Computed values

* (0 0 1)-oriented CoWP surface [No. 62], 13.4 Å thick: PBEsol density of electronic states g(E) within roughly 0.2 eV on either side of the Fermi level 0.674 states/eV per atom
* (0 1 0)-oriented CoPtAl2 surface [No. 26], 15.5 Å thick: PBE density of electronic states g(E) within roughly 0.2 eV on either side of the Fermi level 0.722 states/eV per atom
* (0 0 1)-oriented ordered In0.5Ga0.5Bi surface [No. 137], 19.7 Å thick: rSCAN (remark: doubtful) density of electronic states g(E) within roughly 0.2 eV on either side of the Fermi level 0.293 states/eV per atom
* (11-20)-oriented AlB2-type molybdenum diboride surface, 10.6 Å thick: PBEsol density of electronic states g(E) within roughly 0.2 eV on either side of the Fermi level 0.511 states/eV per atom
* (1 0 0)-oriented FeB-type hafnium monosilicide surface, 10.2 Å thick: PBE density of electronic states g(E) within roughly 0.2 eV on either side of the Fermi level 0.491 states/eV per atom
* (11-20)-oriented PdAu surface [No. 166], 9.9 Å thick: PBEsol (remark: doubtful) density of electronic states g(E) within roughly 0.2 eV on either side of the Fermi level 0.813 states/eV per atom
* vanadium dioxide, film, in (100) orientation,, roughly 11 angstroms thick: PBE density of electronic states g(E) within roughly 0.2 eV on either side of the Fermi level 0.442 states/eV per atom, spin polarisation near the Fermi level 92.53 %, largest on-site spin moment 1.279 μ_B
* nickel monoaluminide [No. 198]: PBEsol density of electronic states g(E) within roughly 0.2 eV on either side of the Fermi level 0.304 states/eV per atom
* (1 0 1)-oriented ordered Hf0.5Zr0.5N surface [No. 141], 8.1 Å thick: PBE density of electronic states g(E) within roughly 0.2 eV on either side of the Fermi level 0.490 states/eV per atom
* (0 0 1)-oriented GaAl2 surface [No. 71], 13.0 Å thick: PBE density of electronic states g(E) within roughly 0.2 eV on either side of the Fermi level 0.474 states/eV per atom
* MnGa, film, in (110) orientation,, ~9 Å thick ({100} of the parent cubic lattice), outermost Ga replaced by Pt: PBEsol density of electronic states g(E) within roughly 0.2 eV on either side of the Fermi level 0.651 states/eV per atom, spin polarisation near the Fermi level -20.62 %, largest on-site spin moment 3.536 μ_B
* CdCrTe2 [No. 160]: PBEsol density of electronic states g(E) within roughly 0.2 eV on either side of the Fermi level 0.492 states/eV per atom, mean Fermi speed 3.549 10⁵ m/s, spin polarisation near the Fermi level 100 %, largest on-site spin moment 3.385 μ_B
* (1 0 0)-oriented dihafnium silicide surface [No. 140], 12.9 Å thick: WC density of electronic states g(E) within roughly 0.2 eV on either side of the Fermi level 0.582 states/eV per atom
* RbZrFeAs2 [I-4m2]: WC density of electronic states g(E) within roughly 0.2 eV on either side of the Fermi level 0.489 states/eV per atom, spin polarisation near the Fermi level -99.09 %, largest on-site spin moment 2.952 μ_B
* Ca3Hg2, film, in (100) orientation,, ca. 8 Å thick, outermost mercury exchanged for thallium: PBEsol density of electronic states g(E) within roughly 0.2 eV on either side of the Fermi level 0.977 states/eV per atom
* 2H-silver: LDA+SOC density of electronic states g(E) within roughly 0.2 eV on either side of the Fermi level 0.299 states/eV per atom
* InGa3C3 [P-6m2]: WC density of electronic states g(E) within roughly 0.2 eV on either side of the Fermi level 0.267 states/eV per atom
* (1 1 1)-oriented δ′-LiAl3 surface, 14.0 Å thick: PBE density of electronic states g(E) within roughly 0.2 eV on either side of the Fermi level 0.401 states/eV per atom
* titanium hydride, film, in (111) orientation,, roughly 8 angstroms thick: PBEsol density of electronic states g(E) within roughly 0.2 eV on either side of the Fermi level 0.761 states/eV per atom
* Ag3O4 [P21/c], (010) surface, 9.2 Å film: PBE density of electronic states g(E) within roughly 0.2 eV on either side of the Fermi level 0.600 states/eV per atom
* D022 ZrAl3 [I4/mmm], (100) surface, 5.9 Å film: r²SCAN density of electronic states g(E) within roughly 0.2 eV on either side of the Fermi level 0.625 states/eV per atom
* (0 0 1)-oriented indium surface [No. 64], 12.6 Å thick: PBE+D3(BJ) (remark: doubtful) density of electronic states g(E) within roughly 0.2 eV on either side of the Fermi level 0.372 states/eV per atom
* (1 1 1)-oriented Co3Au surface [No. 221], 4.2 Å thick: PBE (remark: doubtful) density of electronic states g(E) within roughly 0.2 eV on either side of the Fermi level 0.642 states/eV per atom, spin polarisation near the Fermi level -47.12 %
* (0 1 0)-oriented FeCoAs2 surface [No. 31], 5.2 Å thick: PBE (remark: doubtful) density of electronic states g(E) within roughly 0.2 eV on either side of the Fermi level 1.141 states/eV per atom